First-principles data

HISS predicts that N on O's site in amorphous InGaZnO4 of low density (5.24 g/cm³) (at an O site originally bonded to Ga at 1.86 Å, Ga at 1.88 Å, Zn at 2.04 Å) (remark: a learned potential made the glass; not checked against measurements, and a related check on crystals missed; a single hole may be bound too weakly; one site in one model) has an effective two-electron correlation energy (U_eff) of 1.00 eV.